Computed values

formula  space group  method  result
Pd2Ag5  C2/m  r²SCAN  n(Pd 4d) per atom summed over filled states 9.6; centroid of the occupied Pd 4d PDOS (EF = 0) -2.14 eV; n(Ag 4d) per atom summed over filled states 9.9; centroid of the occupied Ag 4d PDOS (EF = 0) -4.59 eV
Rb3IO4  Imm2  r²SCAN  n(Rb 4p) per atom summed over filled states 6.0; normalized first moment of the occupied Rb 4p projected density of states about the VBM -10.22 eV; n(I 5p) per atom summed over filled states 2.3; normalized first moment of the occupied I 5p projected density of states about the VBM -5.38 eV; n(O 2p) per atom summed over filled states 5.1; normalized first moment of the occupied O 2p projected density of states about the VBM -2.14 eV